* TiNiIrZn (space group F-43m, No. 216): DFT (r2SCAN) on-site magnetic moment m_Ti 0.03 Bohr magnetons, on-site magnetic moment m_Ni 0.27 Bohr magnetons, on-site magnetic moment m_Ir 0.08 Bohr magnetons
* yttrium disulfide (space group P2₁/c, No. 14): DFT (r2SCAN) elastic tensor component C11 177 GPa, elastic tensor component C12 57.9 GPa, elastic tensor component C13 44.6 GPa, elastic tensor component C22 140 GPa, elastic tensor component C23 53.7 GPa, elastic tensor component C33 140 GPa
* Ba₃Pt₂ (space group R-3m, No. 166): r2SCAN+rVV10 shear modulus 6.0 GPa, modulus of elasticity 16.3 GPa, Poisson's ratio (μ) 0.36, mass density 6.70 g cm⁻³, incompressibility K 19.4 GPa, elastic anisotropy index Aᵁ 5.1
* Cs₃Ag(SeO₄)₂ (space group P-3m1, No. 164): r2SCAN shifted to the HSE06 gap long-wavelength refractive index 1.71, ε∞ 2.91, refractive index at 589 nm 1.73, birefringence in the long-wavelength limit 0.006, birefringence (λ = 589 nm) 0.006, Abbe value 46
* LiAgI₂Br₆ (space group P-1, No. 2): r2SCAN+rVV10 electric field gradient Vzz at Li 0.113 ×10²¹ V/m², EFG asymmetry parameter η at the Li site 0.28, modulus of the lithium nuclear quadrupole coupling e²Qq/h 0.109 MHz, highest ν_NQR(Li) 0.055 MHz, electric field gradient Vzz at Ag -5.39 ×10²¹ V/m², EFG asymmetry parameter η at the Ag site 0.53
* AlB2-type zirconium diboride: DFT (r2SCAN) abs. cross section per particle volume (small sphere in water, 400–700 nm) 14 μm²/μm³, abs. cross section per particle volume (small sphere in water, 700–1350 nm) 4.7 μm²/μm³
* Lu₂MgFeO₆ (space group P-1, No. 2): hybrid DFT (HSE06) theoretical lowest direct bandgap 2.25 eV
* CaPdGe₂ (space group Immm, No. 71): DFT (r2SCAN) mean Ca Bader volume 13.8 Å^3, mean Pd Bader volume 21.7 Å^3, mean Ge Bader volume 21.9 Å^3
* Pd7SbAs2 (space group I4/mmm): DFT (r2SCAN) ε″ (interband, 3 eV) 9.4, ε″ (interband, 5 eV) 6.5
* MnRh5Zn6 (space group Immm): DFT (r2SCAN) fractional change in magnetic moment per fractional change in volume 0.42, incompressibility K 174 GPa
* RaPu(PO₄)₂ (space group C2/c, No. 15): r2SCAN+U electric field gradient Vzz at Ra -16.9 ×10²¹ V/m², EFG asymmetry parameter η at the Ra site 0.76, electric field gradient Vzz at P -0.70 ×10²¹ V/m², EFG asymmetry parameter η at the P site 0.89
* MgZrRh2 (space group Fm-3m): DFT (r2SCAN) Drude plasma frequency 3.38 eV, rms Fermi velocity ⟨v_F²⟩^(1/2) 5.28 ×10⁵ m/s, ρ·λ 24.8 ×10⁻¹⁶ Ω m²